## Al3TiHf12 (space group P4/mmm, no. 123)
r2SCAN results
Hf 5d orbital occupancy per atom: 3.1
normalized first moment of the occupied Hf 5d projected density of states about EF: -1.68 eV
Ti 3d orbital occupancy per atom: 2.7
normalized first moment of the occupied Ti 3d projected density of states about EF: -1.25 eV
Al 3p orbital occupancy per atom: 2.4
normalized first moment of the occupied Al 3p projected density of states about EF: -2.63 eV

## AgPdScY (space group P4mm, no. 99)
r2SCAN results
Y 4d orbital occupancy per atom: 2.1
normalized first moment of the occupied Y 4d projected density of states about EF: -2.08 eV
Sc 3d orbital occupancy per atom: 1.8
normalized first moment of the occupied Sc 3d projected density of states about EF: -2.01 eV
Pd 4d orbital occupancy per atom: 9.3
normalized first moment of the occupied Pd 4d projected density of states about EF: -3.48 eV

## K2SrNiF6 (space group Pmmn)
r2SCAN+U results
K 3p orbital occupancy per atom: 6.0
K 3p-band center vs. VBM (occupied states): -11.40 eV
Ni 3d orbital occupancy per atom: 8.1
Ni 3d-band center vs. VBM (occupied states): -1.32 eV
F 2p orbital occupancy per atom: 5.8
F 2p-band center vs. VBM (occupied states): -2.46 eV

## Cs2HgZn3F12 (space group C2/m)
r2SCAN results
F 2p orbital occupancy per atom: 5.7
normalized first moment of the occupied F 2p projected density of states about EF: -2.61 eV

## Zn8Sc (space group I4/mmm, no. 139)
r2SCAN results
Sc 3d orbital occupancy per atom: 2.6
normalized first moment of the occupied Sc 3d projected density of states about EF: -1.86 eV
Zn 3d orbital occupancy per atom: 10
normalized first moment of the occupied Zn 3d projected density of states about EF: -7.85 eV

## MgCu2 (space group P63/mmc)
r2SCAN results
Cu 3d orbital occupancy per atom: 9.8
normalized first moment of the occupied Cu 3d projected density of states about EF: -3.14 eV

## C14H18Cl3NO2S (space group P21, no. 4)
r2SCAN+rVV10 results
N 2p orbital occupancy per atom: 3.8
N 2p-band center vs. VBM (occupied states): -2.58 eV
S 3p orbital occupancy per atom: 3.1
S 3p-band center vs. VBM (occupied states): -4.33 eV
Cl 3p orbital occupancy per atom: 5.0
Cl 3p-band center vs. VBM (occupied states): -3.14 eV

## BaZnCr2O8 (space group R-3)
r2SCAN results
O 2p orbital occupancy per atom: 4.8
O 2p-band center vs. VBM (occupied states): -2.15 eV

## Fe2VNb (space group P4/mmm, no. 123)
r2SCAN results
Nb 4d orbital occupancy per atom: 4.4
normalized first moment of the occupied Nb 4d projected density of states about EF: -2.34 eV
V 3d orbital occupancy per atom: 3.9
normalized first moment of the occupied V 3d projected density of states about EF: -2.31 eV
Fe 3d orbital occupancy per atom: 6.7
normalized first moment of the occupied Fe 3d projected density of states about EF: -2.61 eV

## RuLa2CaC4 (space group C2/m, no. 12)
r2SCAN results
La 5d orbital occupancy per atom: 1.9
normalized first moment of the occupied La 5d projected density of states about EF: -2.79 eV
La 4f orbital occupancy per atom: 0.2
normalized first moment of the occupied La 4f projected density of states about EF: -2.21 eV
Ru 4d orbital occupancy per atom: 7.5
normalized first moment of the occupied Ru 4d projected density of states about EF: -1.92 eV

## Cs6AlAs3 (space group P21/m)
r2SCAN+rVV10 results
Cs 5p orbital occupancy per atom: 5.9
Cs 5p-band center vs. VBM (occupied states): -9.89 eV
Al 3p orbital occupancy per atom: 2.0
As 4s orbital occupancy per atom: 1.7
As 4s-band center vs. VBM (occupied states): -9.21 eV
As 4p orbital occupancy per atom: 4.6

## Ru5MnV6 (space group Immm, no. 71)
r2SCAN results
V 3d orbital occupancy per atom: 3.8
normalized first moment of the occupied V 3d projected density of states about EF: -2.63 eV
Mn 3d orbital occupancy per atom: 5.8
normalized first moment of the occupied Mn 3d projected density of states about EF: -2.68 eV
Ru 4d orbital occupancy per atom: 7.3
normalized first moment of the occupied Ru 4d projected density of states about EF: -3.52 eV